Q: What does OFR2 give for Ru3ZnSiGe (I4/mmm) (remark: doubtful: it includes the strain energy of another functional's geometry)?
A: The mixing enthalpy with respect to P4/mmm Ru3ZnSi2 and P4/mmm Ru3ZnGe2 is 13.38 meV atom⁻¹.